crystal	space group	system	theory	remark	overall ΔE per removed atom [eV]
amorphous-phase HfO2, θ(F) = 6.7 nm⁻²	-	reaction Hf* + 4 F* + 2 Sn(acac)2(g) → Hf vacancy + HfF2(acac)2(g) + 2 SnF(acac)(g) at a top Hf atom (originally bonded to 5 F and 1 O), 1.19 nm² surface cell	ωB97M-V//r²SCAN+rVV10	r2SCAN+rVV10 missed its lab check on which materials etch; one patch of a glass that a learned potential made; the surface is metastable, as it has a lower form	3.44
bare amorphous Al2O3	-	reaction Al* + 3 Hacac(g) → Al vacancy holding 3 H + Al(acac)3(g) at a top Al atom (originally bonded to 3 O), 1.11 nm² cell	rev-vdW-DF2//r²SCAN+rVV10	r2SCAN+rVV10 missed its lab check on which materials etch; one patch of a glass that a learned potential made	-3.50
(100) HfF4 surface	-	reaction Hf* + 4 F* + 2 CH4(g) → Hf vacancy + HfF2(CH3)2(g) + 2 HF(g) at a top Hf atom (originally bonded to 6 F), 1.52 nm² surface cell	r²SCAN+rVV10	this method missed its lab check on which materials etch	8.35
(110) MgF2 surface	-	reaction Mg* + 2 F* + SiCl4(g) → Mg vacancy + MgFCl(g) + SiFCl3(g) at a top Mg atom (originally bonded to 5 F), 1.58 nm² surface cell	ωB97M-V//r²SCAN+rVV10	r2SCAN+rVV10 missed its lab check on which materials etch	5.22
a-AlF3	-	reaction Al* + 3 F* + 2 Hhfac(g) → Al vacancy + AlF(hfac)2(g) + 2 HF(g) at a top Al atom (originally bonded to 5 F), 1.39 nm² surface cell	r²SCAN+rVV10	this method missed its lab check on which materials etch; one site of one small amorphous model	3.32
NiCl2(10-14) with a single extra NiCl2 formula unit	-	reaction Ni* + 2 Cl* + 2 CH4(g) → Ni(CH3)2(g) + 2 HCl(g) at the added Ni atom (originally bonded to 4 Cl), 1.44 nm² surface cell	HSE06-D3(BJ)//r²SCAN+rVV10	r2SCAN+rVV10 missed its lab check on which materials etch; another spin state is close in energy	5.31
(01-12) InF3 surface	-	reaction In* + 3 F* + 2 CO(g) → In vacancy + InF3(CO)2(g) at a top In atom (originally bonded to 6 F), 1.17 nm² surface cell	RPBE//r²SCAN+rVV10	not checked against measurements	2.81
fluorinated β-phase Ga2O3(010) with 11.6 F per square nanometre	-	reaction Ga* + 3 F* + 2 SiH4(g) → Ga vacancy + GaH2F(g) + 2 SiH3F(g) at a top Ga atom (originally bonded to 3 F and 2 O), 1.37 nm² surface cell	RPBE//r²SCAN+rVV10	r2SCAN+rVV10 missed its lab check on which materials etch; the surface is metastable, as it has a lower form	1.10
fluorinated wurtzite ZnO(10-10) with 11.9 F/nm²	-	reaction Zn* + 2 F* + SiH4(g) → Zn vacancy + ZnHF(g) + SiH3F(g) at a top Zn atom (originally bonded to 4 F and 1 O), 1.34 nm² surface cell	rev-vdW-DF2//r²SCAN+rVV10	r2SCAN+rVV10 missed its lab check on which materials etch; the surface is metastable, as it has a lower form	1.33
a-HfF4	-	reaction Hf* + 4 F* + 4 HCOOH(g) → Hf vacancy + Hf(HCOO)4(g) + 4 HF(g) at a top Hf atom (originally bonded to 6 F), 1.39 nm² surface cell	r²SCAN+rVV10	this method missed its lab check on which materials etch; one site of one small amorphous model	3.59
5-coordinated surface site of ScF3 (100)	-	reaction Sc* + 3 F* + 2 SiCl4(g) → Sc vacancy + ScFCl2(g) + 2 SiFCl3(g) at a top Sc atom (originally bonded to 5 F), 1.62 nm² surface cell	RPBE//r²SCAN+rVV10	r2SCAN+rVV10 missed its lab check on which materials etch; the vacancy's form may be peculiar to r2SCAN+rVV10	4.02
ZrF4 (bulk)	C2/c	etch reaction ZrF4(s) + 2 Hdmae(g) → ZrF2(dmae)2(g) + 2 HF(g) (dmae = 2-dimethylaminoethoxide)	HSE06-D3(BJ)//r²SCAN+rVV10	only r2SCAN+rVV10 has a lab check's verdict	2.08
(0001) LaF3 surface	-	reaction La* + 3 F* + 2 Ga(NMe2)3(g) → La vacancy + LaF(NMe2)2(g) + 2 GaF(NMe2)2(g) at a top La atom (originally bonded to 9 F), 1.33 nm² surface cell	HSE06-D3(BJ)//r²SCAN+rVV10	r2SCAN+rVV10 missed its lab check on which materials etch	7.39
bulk ZrO2	P21/c	etch reaction ZrO2(s) + 4 HCOOH(g) → Zr(HCOO)4(g) + 2 H2O(g)	r²SCAN+rVV10	-	0.58
SnF4 (bulk)	I4/mmm	etch reaction SnF4(s) + 3 Hacac(g) → SnF(acac)3(g) + 3 HF(g)	RPBE//r²SCAN+rVV10	only r2SCAN+rVV10 has a lab check's verdict	1.15
GaF3 (bulk)	R-3c	etch reaction GaF3(s) + 3 Hacac(g) → Ga(acac)3(g) + 3 HF(g)	HSE06-D3(BJ)//r²SCAN+rVV10	only r2SCAN+rVV10 has a lab check's verdict	1.37
fluorinated (111)-oriented slab of bixbyite In2O3 with 3.4 × 10¹⁴ fluorine atoms per cm²	-	reaction In* + 3 F* + H(Me2amd)(g) → In vacancy + InF2(Me2amd)(g) + HF(g) (Me2amd = N,N'-dimethylacetamidinate) at a top In atom (originally bonded to 3 O and 3 F), 1.78 nm² surface cell	HSE06-D3(BJ)//r²SCAN+rVV10	r2SCAN+rVV10 missed its lab check on which materials etch	5.36
(010) YF3 surface	-	reaction Y* + 3 F* + HNMe2(g) → Y vacancy + YF2(NMe2)(g) + HF(g) at a top Y atom (originally bonded to 8 F), 1.66 nm² surface cell	rev-vdW-DF2//r²SCAN+rVV10	r2SCAN+rVV10 missed its lab check on which materials etch	6.93
(111) SrF2 surface	-	reaction Sr* + 2 F* + pyridine(g) → Sr vacancy + SrF2(py)(g) (py = pyridine) at a top Sr atom (originally bonded to 7 F), 1.29 nm² surface cell	RPBE//r²SCAN+rVV10	not checked against measurements	4.32
MgCl2 (bulk)	R-3m	etch reaction MgCl2(s) + H2O(g) → MgCl(OH)(g) + HCl(g)	HSE06-D3(BJ)//r²SCAN+rVV10	only r2SCAN+rVV10 has a lab check's verdict	3.69
CdF2 (bulk)	Fm-3m	etch reaction CdF2(s) + CH3COOH(g) → CdF(CH3COO)(g) + HF(g)	rev-vdW-DF2//r²SCAN+rVV10	only r2SCAN+rVV10 has a lab check's verdict	2.25